Simulation summary

B3LYP-D4/C-PCM with no outer waters predicts that aqueous [NbOCl(OH)2(H2O)2] (distorted octahedral, singlet) has a bond length from Nb to Cl of 2.481 Å, a bond length from Nb to oxo of 1.726 Å, a shortest bond length from Nb to hydroxide of 1.928 Å, a longest bond length from Nb to hydroxide of 1.944 Å, a shortest bond length from Nb to water of 2.284 Å and a longest bond length from Nb to water of 2.429 Å.